First-principles data

crystal & symmetry & case & experiment & functional & calculated band gap [eV] \\
\hline
CaBeF4 & I41/a & - & - & HSE06 & 10.48 \\
Pt8NiPd & P4/m & -1.6% biaxial strain in the (001) plane & - & HSE06 & 0.00 \\
Al$_5$P$_4$Sb & R3m, #160 & - & - & HSEsol & 0.45 \\
CdHgSnGeAs$_4$ & I$\bar{4}$, #82 & - & - & HSEsol & 0.00 \\
B$_2$AsN & P$\bar{4}$m2, #115 & pressure: 2 GPa & - & HSE06 & 0.91 \\
ScRhZn$_4$ & F$\bar{4}$3m, #216 & - & - & PBEsol+DMFT & 0.54 \\
In$_4$PAs$_2$Sb & I$\bar{4}$, #82 & - & - & LDA & 0.00 \\
Al$_3$PSb$_2$ & I$\bar{4}$m2, #119 & - & - & vdW-DF-C09 & 0.90 \\
Mn$_4$Pd$_3$Fe & P4/mmm, #123 & - & - & HSE06 & 0.00 \\
AgIn$_2$ & P6$_3$/mmc, #194 & - & AgIn2 (C16, I4/mcm): band gap = 0 eV (a metal, no gap) & HSEsol & 0.00 \\
Ti$_2$NbAl$_5$ & I4/mmm, #139 & - & - & LDA & 0.00 \\
Ba$_2$AgO$_2$F & R$\bar{3}$m, #166 & - & - & TASK & 4.05 \\
AlAs & - & - & band gap = 2.17 eV (298 K) & PBE0 & 2.79 \\
Cs$_2$ScCl$_5$ & P4/mmm, #123 & - & - & r2SCAN+D3(BJ)-ATM+SOC & 3.91 \\
SiTe$_2$ & Ibam, #72 & pressure: 6 GPa & - & optB86b-vdW & 0.00 \\
LiNbO$_2$ & P6$_3$/mmc, #194 & - & - & QSGW & 2.84 \\
Zr3AgZn2 & P4/mmm & - & - & GGA-PBEsol & 0.00 \\
Al$_2$NP & R3m, #160 & - & - & HSE06 & 0.33 \\
LuFeO$_3$ & R$\bar{3}$c, #167 & - & LuFeO3 (orthorhombic perovskite, Pnma): optical gap = 2.06 eV (powder, direct-transition Tauc fit, UV-vis absorbance) & LDA & 0.00 \\
InAlNSb & R3m, #160 & - & - & LDA & 0.00 \\
MgCd$_2$WO$_6$ & R3, #146 & same cell size and shape as MgZn$_2$WO$_6$ & - & QSGW & 4.93 \\
PbO & Imm2, #44 & +1.6% (001) biaxial strain, out-of-plane dimension fixed & unstrained PbO (α, P4/nmm): band gap = 1.96 eV (direct) & HSE06 & 2.08 \\
BaBi$_5$ & C2/m, #12 & - & - & r²SCAN & 0.00 \\
Hg$_4$S$_3$Se & R3m, #160 & same cell size and shape as Cd$_4$S$_3$Se & - & LDA & 0.00 \\